First-principles data

r2SCAN run on oxygen vacancy (V_O) close to the interface between amorphous SiO2 and amorphous InGaZnO4 (model 2), distance to interface 2 = 5.7 Å, in a-SiO2, Si coordination number 2 (remark: one site in one model; one charge is only metastable; a lower state of another sort isn't counted; not converged with the cell's size; the same calculation in HSE06 missed its lab check) finished: trap energy ET − EV for the +2/+1 transition, with respect to the a-InGaZnO4 valence band = 1.81 eV